## GaN (gallium nitride), complex of Ga-site Be and Ga-site Ca (BeGa–CaGa), charge -1, spin 1/2, about C1 symmetry, nucleus: N with 1 Be at 1.80 Å, 2 Ga at 1.96 to 1.98 Å and 1 Ca at 2.25 Å, with the most spin
DD-PBE0 on HSE06 geometries results
isotropic ¹⁴N hyperfine coupling a: 28.2 MHz
axial ¹⁴N hyperfine coupling b (A∥ = a + 2b): 35.7 MHz
quadrupole coupling eQVzz/h of ¹⁴N: 3.98 MHz
net spin on the atom (in its Voronoi cell): 0.755 electrons